[hybrid DFT (HSE06)] CsDyMgCl6 (P312) (remark: 4f levels left out): calculated bandgap energy = 6.76 eV
[DFT (r2SCAN)] Zr5TiN6 (C2/m): reflectivity for light of wavelength 450 nm = 64 %, reflectivity for light of wavelength 550 nm = 85 %, reflectivity for light of wavelength 633 nm = 90 %, reflectivity for light of wavelength 650 nm = 90 %
[hybrid DFT (HSE06)] AgBiCuF6 (C2/c): calculated bandgap energy = 3.40 eV
[DFT (r2SCAN)] Ca2YPaN4 (P2/m): Vzz(Y) = 5.44 ×10²¹ V/m², electric field gradient asymmetry η at the yttrium nucleus = 0.67, Vzz(Pa) = 31.0 ×10²¹ V/m², electric field gradient asymmetry η at the protactinium nucleus = 0.07
[DFT (r2SCAN)] La2In3Sn3 (Pmmm): bulk modulus B = 57 GPa
[DFT (r2SCAN)] Th2Zn17-type Gd2Fe17: total magnetic moment per atom = 1.52 μB per atom; vs experimental value: saturation moment per atom = 1.21 μB (Th2Zn17 type, 4.2 K)
[r²SCAN+U+rVV10] Cs2LiNiI6 (P-3m1): mean atoms-in-molecules (AIM) basin volume for Cs = 39.0 Å3, mean atoms-in-molecules (AIM) basin volume for Li = 3.9 Å3, mean atoms-in-molecules (AIM) basin volume for Ni = 12.4 Å3, mean atoms-in-molecules (AIM) basin volume for I = 46.1 Å3
[DFT (r2SCAN)] CsBiBrF3 (C2/m): Vzz(Cs) = -4.05 ×10²¹ V/m², electric field gradient asymmetry η at the cesium nucleus = 0.79, magnitude of CQ(Cs) = 0.336 MHz, highest nuclear quadrupole resonance frequency of cesium = 0.067 MHz, Vzz(Bi) = -39.8 ×10²¹ V/m², electric field gradient asymmetry η at the bismuth nucleus = 0.90
[DFT (r2SCAN)] Ba2Pd6AuSb (C2/m): electron occupation of the 5s subshell per antimony atom = 1.6, occupied Sb 5s band centre relative to EF = -10.18 eV, electron occupation of the 5p subshell per antimony atom = 3.5, occupied Sb 5p band centre relative to EF = -3.65 eV
[r²SCAN+rVV10] C14H15ClHg2I2N2OS (P-1): mean atoms-in-molecules (AIM) basin volume for I = 51.2 Å3, mean atoms-in-molecules (AIM) basin volume for Cl = 30.7 Å3
[hybrid DFT (HSE06)] Li4FeRuO6 (C2): calculated minimum vertical gap between the valence and conduction bands = 2.52 eV
[r²SCAN+rVV10] RbLiInBr3 (P2_1/m): splitting of the top two valence bands = 0.33 eV
[hybrid DFT (HSE06)] C10H12Br2O4 (P2_1/c): calculated minimum vertical gap between the valence and conduction bands = 3.54 eV, calculated Eg (with SOC) = 3.54 eV
[DFT (r2SCAN)] Mg14InBi (P-6m2): elastic constant C11 = 67.9 GPa, elastic constant C12 = 31.0 GPa, elastic constant C13 = 27.2 GPa, elastic constant C33 = 69.3 GPa, elastic constant C44 = 15.4 GPa
[DFT (r2SCAN)] CaY2Al (Immm): nearest-neighbour Y–Al distance = 3.08 Å, nearest-neighbour Ca–Al distance = 3.32 Å
[DFT (r2SCAN)] Bi25GaO39 (P1): elastic constant C24 = 1.4 GPa, elastic constant C25 = 1.5 GPa, elastic constant C26 = 13.6 GPa, elastic constant C34 = 4.6 GPa, elastic constant C35 = 0.2 GPa, elastic constant C36 = -6.1 GPa
[DFT (r2SCAN)] HfPt6Sn (P4/mmm): CIELAB lightness = 79, CIELAB red-green coordinate a* = 3, b* (CIELAB color) = -5, CIELAB chroma C* = 6
[r²SCAN+rVV10] YGaI (P-3m1): occupied I 5p band centre relative to EF = -4.06 eV
[r²SCAN+rVV10] C10H8ClN3O2Zn (P-1): bulk-to-shear modulus ratio = 2.52, longitudinal acoustic velocity = 3.56 km/s, transverse elastic wave velocity vt = 1.82 km/s, Debye-averaged speed of sound = 2.03 km/s, characteristic Debye temperature Θ = 278 K, lower limit of lattice thermal conductivity = 0.84 W m⁻¹ K⁻¹
[r²SCAN+rVV10 shifted to the HSE06 gap] C8H22I6N2 (P-1): index of refraction at 589 nm along a principal axis tilted 44° from b = 1.76, index of refraction at 589 nm along a principal axis tilted 46° from b = 1.79, n(589 nm) at 37° from c = 4.12
[DFT (r2SCAN)] CaTiPd2 (P4/mmm): magnitude of CQ(Ti) = 10.9 MHz, highest nuclear quadrupole resonance frequency of titanium = 2.33 MHz, Vzz(Pd) = -5.51 ×10²¹ V/m², electric field gradient asymmetry η at the palladium nucleus = 0.00, magnitude of CQ(Pd) = 88.0 MHz, highest nuclear quadrupole resonance frequency of palladium = 26.4 MHz
[hybrid DFT (HSE06)] TlAgHg2S4 (I-42m): calculated minimum vertical gap between the valence and conduction bands = 0.38 eV, calculated Eg (with SOC) = 0.37 eV, calculated lowest direct bandgap including spin-orbit interaction = 0.37 eV
[DFT (r2SCAN)] La3Pt8Ga3 (C2/m): V/N = 19.6 Å³/atom
[DFT (r2SCAN)] Li3LuAs2 (P-3m1): Vzz(Lu) = -2.45 ×10²¹ V/m², electric field gradient asymmetry η at the lutetium nucleus = 0.00, magnitude of CQ(Lu) = 207 MHz, highest nuclear quadrupole resonance frequency of lutetium = 44.3 MHz, Vzz(As) = 0.57 ×10²¹ V/m², electric field gradient asymmetry η at the arsenic nucleus = 0.00